Computed values

S8Ta5(201) surface (C2/m), Ta termination above S by r2SCAN+rVV10 -> outward displacement of the outermost Ta atoms relative to the slab centre -0.31 Å
Pd2Si2Yb(103) surface (I4/mmm), Pd termination above Si by r²SCAN -> work function Φ 4.08 eV
Au2IrMg8(20-1) surface (C2/m), Mg termination above Au by r²SCAN -> mean tensile surface stress (τ_11 + τ_22)/2 -0.1 N/m
NbO2 (C2/m), (20-1) surface, ending in NbO over O by r²SCAN -> outward displacement of the outermost O atoms relative to the slab centre 0.06 Å, outward displacement of the outermost Nb atoms relative to the slab centre -0.45 Å
PRu2SiSr(103) surface (I4mm), Ru termination above P and, on the other side, Ru termination above Si by r²SCAN -> avg. surface energy γ_s 1.37 J/m2, mean tensile surface stress averaged over in-plane directions 1.2 N/m
OZn, (H_i–Li_Zn) defect complex by HSE06 -> M_tot (q = 0) 0 μB
CaNb2O4 (Pbcm), Vac_Ca migration, ion charge: 2, path: the easiest by HSE06 on a learned potential's paths -> migration energy barrier 0.68 eV
AuLaOSe(001) surface (Cmme), half a layer of Au termination above Se by r²SCAN -> mean tensile surface stress (τ_11 + τ_22)/2 -0.5 N/m
γ-NOTa, Vac_N^{0} defect, 4i, frac. coords. 0.26 0 0.15, μ_N at the N-rich limit by r²SCAN -> formation energy without structural relaxation 4.13 eV
3R-MoSe2 (R3m), Se vacancy, site 3a at 0 0 0.42, in the growth that favours it most by r2SCAN+rVV10 with HSE06 band edges -> defect formation energy at the valence band maximum (q = +1) 2.31 eV, defect formation energy at the valence band maximum (q = 0) 1.85 eV, defect formation energy at the valence band maximum (q = -1) 2.71 eV, defect formation energy at the valence band maximum (q = -2) 3.99 eV
Ca2MgPt2 (Immm), (011) surface, ending in half a plane of Mg over Pt by r²SCAN -> outward displacement of the outermost Mg atoms relative to the slab centre 0.04 Å
Zn2SnSe4 (I-4), Mn on Sn's site by HSE06 -> (-/0) thermodynamic transition level above the valence band edge 0.56 eV, (-/0) thermodynamic transition level below the conduction band edge 1.21 eV, (2-/-) thermodynamic transition level above the valence band edge 0.98 eV, (2-/-) thermodynamic transition level below the conduction band edge 0.79 eV
AlPSeZn(11-20) surface (R3m), AlPSeZn termination above AlPSeZn by r²SCAN -> surface LUMO depth below the bulk conduction band minimum 0.31 eV, mean tensile surface stress (τ_11 + τ_22)/2 0.5 N/m
Ca3AlO (Pm-3m), neutral Al vacancy, Al-rich by r²SCAN -> E_form 1.01 eV
cubic perovskite BaO3Zr, H_i defect by r2SCAN with HSE06 band edges -> (-/+) thermodynamic transition level above the valence band edge 3.90 eV, (-/+) thermodynamic transition level below the conduction band edge 0.79 eV
B4S7Sr(010) surface (Pmn21), 2 S termination above SrB2S, from the bulk band edges by HSE06 -> electron affinity χ 2.39 eV